Crystal, System, Theory, Remark, Result
a-Al₂O₃ with F coverage of 7.2 nm⁻², "C atom (bonded to 3 H and Ga; one of 2 alike) of intact adsorbed GaMe3, surface concentration Γ = 0.90 nm⁻²", r2SCAN ΔSCF on r2SCAN+rVV10 geometries, "its lab check passed, but had no case like this; one small patch, and a learned potential made the glass; the surface is metastable, as it has a lower form; at best metastable, as a reacted form is lower; a bond of the surface opens", "C 1s binding energy (referenced to the vacuum level of the adsorbate-free surface, calibrated to one measured line) 289.94 eV"
"SiO₂ (amorphous, dried, strained and exposed Si, free OH: 1.4/nm²)", "C atom (bonded to 3 H and C) of intact adsorbed HexSH, surface concentration Γ = 0.69 nm⁻²", r2SCAN ΔSCF on r2SCAN+rVV10 geometries, "its lab check passed, but had no case like this; one small patch, and a learned potential made the glass; the surface is metastable, as it has a lower form", "C 1s binding energy (referenced to the vacuum level of the adsorbate-free surface, calibrated to one measured line) 289.89 eV"
"Ru(0001), with a quarter layer of O in hcp hollows (2×2)", "C atom (bonded to H, N and 2 C; one of 2 alike) of intact adsorbed SiH3(NiPr2), coverage 0.99 per nm²", RPBE ΔSCF on r2SCAN+rVV10 geometries, "its lab check passed, but had no case like this; at best metastable, as a reacted form is lower; the hole is probably overscreened in this small cell", carbon 1s electron binding energy below the Fermi level after calibration against a single experimental peak 285.77 eV
bare Ir(111) surface, "C atom (in C2H5Zn; bonded to 2 H, C and Zn) of reacted ZnEt2 (split into C2H5Zn (on Ir) and C2H5 (on Ir)), surface concentration Γ = 0.98 nm⁻²", RPBE ΔSCF on r2SCAN+rVV10 geometries, "its lab check passed, but had no case like this; other products may be lower", carbon 1s electron binding energy below the Fermi level after calibration against a single experimental peak 282.88 eV
"bare Si(100), with buckled dimers (p(2×2))", "C atom (in C6H7; bonded to 3 C, and to Si of the surface) of reacted Pt(MeCp)Me3 (split into C8H13Pt (on Si) and CH3 (on Si)), coverage 0.85 per nm²", r2SCAN ΔSCF on r2SCAN+rVV10 geometries, "its lab check passed, but had no case like this; other products may be lower", "C 1s binding energy (referenced to the vacuum level of the adsorbate-free surface, calibrated to one measured line) 289.84 eV"
bare Cu(111) surface, "C atom (bonded to 3 H and N; one of 6 alike) of intact adsorbed SiH(NMe2)3, surface concentration Γ = 1.14 nm⁻²", RPBE ΔSCF on r2SCAN+rVV10 geometries, "its lab check passed, but had no case like this", carbon 1s electron binding energy below the Fermi level after calibration against a single experimental peak 285.61 eV
bare Mo(110), "C atom (bonded to H, C and S, and to Mo of the surface) of intact adsorbed thiophene, coverage 0.89 per nm²", PBEsol ΔSCF on r2SCAN+rVV10 geometries, "its lab check passed, but had no case like this; at best metastable, as a reacted form is lower", carbon 1s electron binding energy below the Fermi level after calibration against a single experimental peak 284.29 eV
bare (-111) surface of monoclinic HfO₂, "C atom (bonded to 2 H, N and C, and to Hf of the surface) of intact adsorbed Hf(NEtMe)4, surface concentration Γ = 0.76 nm⁻²", r2SCAN ΔSCF on r2SCAN+rVV10 geometries, "its lab check passed, but had no case like this", "C 1s binding energy (referenced to the vacuum level of the adsorbate-free surface, calibrated to one measured line) 290.89 eV"
clean amorphous InGaZnO₄, "C atom (in C6H18N3Si; bonded to 3 H and N; C-N 1.45 Å; one of 5 alike) of reacted SiH(NMe2)3 (split into C6H18N3Si (on O and Zn) and H (on Ga)), surface concentration Γ = 0.86 nm⁻²", PBEsol ΔSCF on r2SCAN+rVV10 geometries, "its lab check passed, but had no case like this; one small patch, and a learned potential made the glass; other products may be lower", "C 1s binding energy (referenced to the vacuum level of the adsorbate-free surface, calibrated to one measured line) 291.71 eV"
bare RuAl(110), "C atom (in C2H6Al; bonded to 3 H and Al, and to Ru of the surface) of reacted AlMe2Cl (split into C2H6Al (on Ru) and Cl (on Al and Ru)), coverage 1.00 per nm²", r2SCAN ΔSCF on r2SCAN+rVV10 geometries, "its lab check passed, but had no case like this; other products may be lower", carbon 1s electron binding energy below the Fermi level after calibration against a single experimental peak 283.53 eV
bare Rh(111), "C atom (bonded to O and 2 C, and to Rh of the surface) of intact adsorbed acetone, coverage 1.01 per nm²", RPBE ΔSCF on r2SCAN+rVV10 geometries, -, carbon 1s electron binding energy below the Fermi level after calibration against a single experimental peak 284.84 eV
bare C54-TiSi2(001), "C atom (in C4F3; bonded to F and C, and to Si of the surface) of reacted hexafluorobutadiene (split into C4F3 (on Si and Ti) and 3 × F (on Ti)), coverage 0.64 per nm²", RPBE ΔSCF on r2SCAN+rVV10 geometries, "its lab check passed, but had no case like this; the thin slab distorts; the surface is metastable, as it has a lower form; other products may be lower", carbon 1s electron binding energy below the Fermi level after calibration against a single experimental peak 285.06 eV